Calculated properties

GdFe3(BO3)4 [R32] | HSE06 | calculated energy band gap 3.8 eV